## 3C-SiC in F-43m, P on Si's site next to interstitial H, 3C polytype, charge 0, C3v symmetry, local vibrational mode: the highest of 4 found about its light atoms, 2-fold degenerate
RPBE at r²SCAN's lattice results
remark: the defect has a further local mode, which wasn't calculated
vibrational frequency in the harmonic approximation: 1427 cm^-1

## β-Si$_{3}$N$_{4}$(0001) with NH$_{2}$ and NH coverages of 6.0 and 6.0 nm⁻², band of the twist of NH2 bonded to Hf and N (mixed with the rock of NH2 bonded to Hf and N; bend of NH bonded to Hf and N; one mode per cell) at the reacting site after the step N-HfCl3* + N2H4 → N-HfCl2(NHNH2)* + HCl (earlier: HfCl4 binds at N-H and loses Cl as HCl), lateral cell size 1.5 nm²
rev-vdW-DF2 results
remark: such values missed their lab check in r2SCAN+rVV10; the product may have lower forms
vibrational frequency in the harmonic approximation: 1126 cm^-1